Computed values

Q: What does r²SCAN give for SrCrCoPdP3 (Cmcm)?
A: The maximum local magnetic moment is 1.74 Bohr magnetons, the magnetization is 0.00 T and the magnitude of the spin polarization at the Fermi level is 0.00 %.

Task: estimate the HSE06 result for ZrTa<sub>2</sub>O<sub>6</sub> (#136).
Answer: computed electronic band gap 0.89 eV

Q: What does r²SCAN+rVV10 give for Ag<sub>2</sub>TeO<sub>2</sub> (#11)?
A: The total magnetic moment per atom is 0.00 μ_B/atom.

Q: What does r²SCAN+rVV10 give for ordered RhAs<sub>0.8</sub>P<sub>0.2</sub> (#62)?
A: The heat of formation is -0.56 eV/atom.

Task: estimate the r²SCAN+U result for La<sub>2</sub>CuCrO<sub>6</sub> (#2).
Answer: average volume per atom 11.9 Å³/atom

Q: What does HSE06 give for Na<sub>4</sub>MgWO<sub>6</sub> (#2)?
A: The computed electronic band gap is 4.92 eV.

Task: estimate the r²SCAN result for LiNbO3-type MnTiO<sub>3</sub>.
Answer: density ρ 4.70 g cm⁻³, decomposition energy (negative if stable) 37 meV atom⁻¹ and E<sub>coh</sub> per atom 6.08 eV/atom
When it is measured, the density is 4.68 g/cm³ (LiNbO3 structure (MnTiO3-II)).

Q: What does r²SCAN give for Co2Pt (P-3m1)?
A: The total magnetic moment per atom is 1.35 μ_B/atom.

Q: What does r²SCAN give for LiHfPtAl (#186)?
A: The total magnetic moment per atom is 0.00 μ_B/atom.

Q: What does r²SCAN give for the Ti<sub>2</sub>NiB<sub>3</sub>(190) surface (#63) (spin polarization neglected)?
A: The vacuum work function is 4.44 eV.

Task: estimate the r²SCAN result for Ti<sub>3</sub>CrCo<sub>6</sub>Si<sub>2</sub> (#156).
Answer: shear modulus 88 GPa and E-modulus 228 GPa

Task: estimate the r²SCAN+rVV10 result for La<sub>2</sub>ZnS<sub>4</sub> (#11).
Answer: total magnetic moment per atom 0.00 μ_B/atom

Task: estimate the a photovoltaic cell's simulation (drift-diffusion, with HSE06's gap and AMSET on r²SCAN's bands) result for Cd<sub>3</sub>In<sub>4</sub>Se<sub>9</sub> (#5) (light: sun, lifetime: 1, gap: HSE06, bands: semilocal).
Answer: solar cell efficiency 18.3 %, open-circuit photovoltage under sunlight 0.92 V, short-circuit responsivity under the solar spectrum 251 mA/W and J–V curve fill factor under solar irradiation 79 %

Task: estimate the r²SCAN result for Cr<sub>2</sub>Ge (#164).
Answer: maximum local magnetic moment 3.23 Bohr magnetons, magnetization 0.00 T, magnitude of the spin polarization at the Fermi level 0.00 % and energy of the lowest non-ferromagnetic order relative to the ferromagnetic state -426 meV per magnetic atom

Task: estimate the HSE06 result for Th<sub>5</sub>CdAs<sub>2</sub>Se<sub>2</sub> (#166).
Answer: computed electronic band gap 0.00 eV

Q: What does r²SCAN give for the Mn<sub>4</sub>Si<sub>2</sub>B(102) surface (#139) (remark: perhaps lowered by a distortion)?
A: The surface energy per unit area is 1.47 J m⁻².

Q: What does r²SCAN give for the LiBe<sub>4</sub>P<sub>3</sub>(010) surface (#63)?
A: The surface energy per unit area is 0.46 J m⁻².

Q: What does HSE06 give for K<sub>2</sub>LiSb<sub>3</sub>O<sub>9</sub> (#34)?
A: The computed electronic band gap is 4.04 eV.

Q: What does r²SCAN+DMFT at 600 K with a fixed double counting, paramagnetic give for kappa-Fe<sub>3</sub>AlC (#221) (double counting: fixed, bands: r2scan, kelvin: 600)?
A: The band gap of the paramagnetic state from DMFT is 0.0 eV and the DMFT long-time local moment along one axis in the paramagnetic state, maximum over sites is 0.41 Bohr magnetons.

Q: What does DD-RSH-CAM give for KCN (#9)?
A: The computed energy by which the lowest direct gap exceeds the band gap with the DD-RSH-CAM functional is 0.09 eV.

Task: estimate the r²SCAN result for the NaAlPo<sub>2</sub>(102) surface (#122).
Answer: surface energy per unit area 0.28 J m⁻²

Task: estimate the r²SCAN result for BaAl<sub>2</sub>Ge (#11).
Answer: average volume per atom 24.9 Å³/atom

Task: estimate the r²SCAN result for PtScO<sub>4</sub> (#109).
Answer: total magnetic moment per atom 0.17 μ_B/atom

Task: estimate the r²SCAN result for MoSi<sub>3</sub> (#139).
Answer: density ρ 4.88 g cm⁻³, decomposition energy (negative if stable) 389 meV atom⁻¹, E<sub>coh</sub> per atom 4.87 eV/atom and DOS at the Fermi level 0.25 per eV per atom